According to HSE06 ΔSCF on r²SCAN+rVV10 geometries, a surface Hf atom (bonded to 6 O, and to O of the adsorbate; 1.7 Å below the adsorbate-free surface's top heavy atom) beside the adsorbed product of the step O-H* + O-Hf(OtBu)3* → (O)2Hf(OtBu)2* + tBuOH (earlier: Hf(OtBu)4 binds at O-H and loses OtBu as tBuOH) on hydroxylated monoclinic HfO2(-111), with 2.3 terminal OH and 2.3 bridging OH per nm² (coverage 0.76 per nm²) (remark: its lab check passed, but had no case like this; the product may have lower forms; less sure for a transition metal in a compound) has a core-level Hf 4f7/2 binding-energy shift (relative to the substrate's own line) of 0.31 eV.